DFT results

crystal; space group; theory; remark; formation enthalpy [eV/atom]
TiNbRu3Ag; Amm2; r²SCAN; -; -0.20
AsCrF6; R-3; PBEsol; -; -2.27
Mg2ZnHgS4; P-42m; r²SCAN; -; -1.13
Sc3Cu2Al; P4/mmm; rSCAN; doubtful: it includes the strain energy of another functional's geometry; -0.37
Na2PdClBr3; Amm2, No. 38; BLYP; -; -1.26
TaWIr6; P4/mmm, No. 123; r²SCAN; -; -0.52
Y2SiTe; I41/amd, No. 141; MACE-MPA-0 (machine-learned potential); -; -1.10
Mg2Ga2S5; P-3m1; PET-OMAD-S+D3(BJ) (machine-learned potential); -; -1.16
Ca2NiPdIn4; Amm2, No. 38; MACE-MPA-0 (machine-learned potential); -; -0.50
HfZrInN; P-3m1, No. 164; HSE06; -; -1.14
Al3BSb2As2; Amm2, No. 38; SevenNet-0 (machine-learned potential); -; -0.08
Na2SrSnCl6; R3, No. 146; r2SCAN+rVV10; -; -2.06
V3MoW; Cmcm; r²SCAN; -; -0.09
GeAs2S2Te2; R3m, No. 160; r2SCAN+rVV10; -; -0.05
In3Ga4P7; R3m, No. 160; vdW-DF-C09; doubtful: it includes the strain energy of another functional's geometry; -0.25
PbZn3S2Se2; Cmm2, No. 35; PET-OMat-S (machine-learned potential); -; -0.58